Calculations on Mn6IrGe [#225] with r2SCAN yield a volume per atom of 14.2 Å^3/atom.
Calculations on MgP4 [#15] with r2SCAN+rVV10 yield a formation energy per atom of -0.33 eV/atom.
With PBE, we obtain for KBaBi [#194] a mass density of 5.12 g/cm³, a cohesive energy per atom of 2.50 eV/atom and a Fermi-level density of states of 0.01 per eV per atom.
With PBE against the same structure, we obtain for spinel MnO2 (compare: structure) a PBE energy above the lower-lying structure in the trial's report of 58 meV per atom.
With r2SCAN+U, we obtain for CoPdCl6 [R-3] a mass density of 3.72 g/cm³ and a formation energy with respect to competing phases of 58 meV per atom.
Calculations on Zn3Se3·8H2O [P21] with r2SCAN yield a mass density of 2.83 g/cm³, a formation energy with respect to competing phases of 23 meV per atom and a cohesive energy per atom of 3.39 eV/atom.
With PBE, we obtain for FeCoRhAl [#216] a net magnetization of 1.22 Bohr magnetons per atom.
With r2SCAN+U, we obtain for Cs2Rb2NiO5 [#2] (remark: the magnetic order is undecided) a net magnetization of 0.10 Bohr magnetons per atom.
With GW (G₀W₀@r2SCAN), we obtain for LaYGeBr2 [#160] a calculated energy band gap of 0.82 eV.
With PBE, we obtain for BaNbO2N [#26] a mass density of 6.19 g/cm³, a formation energy with respect to competing phases of -34 meV per atom and a cohesive energy per atom of 6.35 eV/atom.
With G₀W₀@r2SCAN, we obtain for olivine-type Mg2SiS4 a calculated direct–fundamental quasiparticle gap difference (G₀W₀, electron–hole interaction neglected) of 0.00 eV.
Calculations on MnB2O4 [#15] (double counting: following, kelvin: 600) with PBEsol+DMFT at 600 K, paramagnetic yield an E_g (DMFT, paramagnetic) of 6.0 eV, a largest persistent on-site moment along one axis in the paramagnetic DMFT solution of 4.9 μB and a largest instantaneous local magnetic moment along one axis from DMFT of 4.88 μB.
Calculations on CoSnF6 [R-3] with r2SCAN yield a mass density of 4.54 g/cm³, a formation energy with respect to competing phases of -71 meV per atom and a cohesive energy per atom of 4.21 eV/atom.
Calculations on CsKPa2Se6 [R32] with r2SCAN+rVV10 yield a calculated direct band gap of 1.19 eV.
Calculations on HgNi3SbO8 [#166] with r2SCAN+U yield a formation energy per atom of -1.02 eV/atom.
With HSEsol, we obtain for LiAgTe [#129] a calculated direct band gap of 1.38 eV and a mass density of 6.28 g/cm³.